First-principles data

Compound	Symmetry	Case	Theory	Calculated energy band gap [eV]	lab value
hafnium titanate (HfTiO<sub>4</sub>)	#119	+2% uniaxial strain along [001]	GW (G₀W₀@PBE)	4.10	HfTiO4 (orthorhombic, Pbcn): optical gap 3.42 eV (film, annealed, indirect allowed transition, XPS Hf:Ti 0.38:0.62, optical absorption)